When conduction electrons in W₂MoTe₄Se₂ (space group No. 156) is calculated with HSE06 + spin-orbit coupling, the highest power factor over relaxation time (300 K) is 4.7 ×10¹⁰ W/(m K² s) and the highest power factor over relaxation time (600 K) is 9.8 ×10¹⁰ W/(m K² s).
When MnAuAl₂ (space group No. 123) is calculated with r²SCAN, the field gradient Vzz (Au) is 13.1 ×10²¹ V/m² and the field gradient's asymmetry (Au) is 0.00.
We ran r²SCAN on RuIrF6 (space group P312) and found that its field gradient Vzz (Ir) is -1.09 ×10²¹ V/m² and its field gradient's asymmetry (Ir) is 0.00.
We ran r2SCAN + spin-orbit coupling on conduction electrons in AuTe₂Cl (space group No. 63) (remark: The undoped crystal's own electrons and holes change the coefficient by 10 μV/K or more up to 10²⁰ per cm³ at 300 K, up to 10²¹ at 600 K and up to 10²¹ at 900 K, and the second set's often at heavier doping and lower temperature too. Those values hang on the overlap, and on giving electrons and holes the same relaxation time. r2SCAN can close a real gap. HSE06 gives these bands no gap) and found that its Seebeck coefficient at 300 K (doping 1e+19 per cm³) is -3 μV/K.
We ran r2SCAN+rVV10 with HSE06 band edges on IrSb₃(110) grown on CdZnTe₂(100) [zincblende (110)] and found that its valence offset (film less substrate) is 0.87 eV and its conduction offset (film less substrate) is 0.04 eV.
We ran r2SCAN+rVV10 with HSE06 band edges on Sc₂Te₃(001) grown on Pb₂ZrTiO₆(100) [perovskite (110)] (remark: this method missed its lab check) and found that its conduction offset (film less substrate) is -0.15 eV.
We ran HSE06 + spin-orbit coupling on the ZnSTe (Te fraction 0.9375)/InPSb (Sb fraction 0.3125) interface on InAs(110) (remark: this method failed a lab check: barrier for electrons) and found that its electron barrier from the first layer into the second is -0.993 eV.
When Cu5Si (space group Cmmm) is calculated with r²SCAN, the lowest plasmon is 17.28 eV.
When the 193Ir Mössbauer spectrum of NiRu₂IrAl₄ (space group No. 166) is calculated with r²SCAN, the quadrupole splitting (Ir) is -0.10 mm/s, the field gradient Vzz (Ir) is -0.63 ×10²¹ V/m² and the field gradient's asymmetry (Ir) is 0.00.
When the 197Au Mössbauer spectrum of ScAgAu₂Zn₂ (space group No. 164) is calculated with r²SCAN, the quadrupole splitting (Au) is 2.01 mm/s, the field gradient Vzz (Au) is 19.0 ×10²¹ V/m² and the field gradient's asymmetry (Au) is 0.00.
When Fe₆₇Hf₅B₂₈ metallic glass (at.%) is calculated with r²SCAN (remark: a learned potential made the glass; the density missed its lab check), the Young's modulus is 181.042 GPa, the mean coordination by solid-angle shells is 11.935 and the mean bond length by solid-angle shells is 2.45 Å.
When Ag2NiCr2S6 (space group C2/m) is calculated with r2SCAN + spin-orbit coupling, the orbital moments (spins along [1 0 −0.24], Cr) is -0.018 μB and the orbital moments (spins along b, Cr) is -0.018 μB.
When HgAs (space group R-3m) is calculated with r2SCAN+rVV10, the field gradient Vzz (Hg) is -2.71 ×10²¹ V/m², the field gradient's asymmetry (Hg) is 0.01, the quadrupole coupling size (Hg) is 25.4 MHz and the highest NQR line (Hg) is 12.7 MHz.
When RbLuMnSe₃ (space group No. 63) is calculated with r2SCAN + spin-orbit coupling, the orbital moments (spins along [0.04 1 0], Mn) is 0.022 μB and the orbital moments (spins along [1 0 0], Mn) is 0.021 μB.
We ran DD-RSH-CAM on the Mn interstitial (Mnᵢ) in zinc-blende GeSi (remark: further charges may be stable) and found that its zero phonon line (hole capture at charge +1) is 0.77 eV, its relaxation energy (hole capture at charge +1) is 0.11 eV, its emission peak if radiative (hole capture at charge +1) is 0.66 eV and its emission width at 300 K (hole capture at charge +1) is 0.17 eV.
We ran r2SCAN + spin-orbit coupling on LaFePdSi₂ (space group No. 119) and found that its magnetic anisotropy energy is 0.24 meV per magnetic atom.